Computed values

scission of surface-bound SiClCH₃ into surface-bound CH₃ and SiCl on the Ni/Si termination of NiSi(111) by rev-vdW-DF2 -> C-Si bond length in the transition state (breaking bond) 2.08 Å, transition-state imaginary-mode wavenumber with immobile slab atoms, sign dropped 146 cm⁻¹, q_ads(TS), net Bader charge -0.30 e, zero-point energy contribution to the forward activation barrier -0.04 eV